solid Re(C7H15O2)O3 (C7H15O2 has SMILES COC(C)(C)C(C)(C)[O-]), molecular solid, SG Pbca, 8 f.u./cell; PBE0-D4//rev-vdW-DF2 (remark: the same calculation in rev-vdW-DF2 missed its lab check on differences between like compounds); static sublimation energy without vibrational contributions 106.3 kJ/mol; estimated sublimation enthalpy ΔH_sub at 298 K (static ΔE_sub − 2RT) 101.3 kJ/mol; change in D4 dispersion energy on sublimation (static, gas minus crystal) 89.5 kJ/mol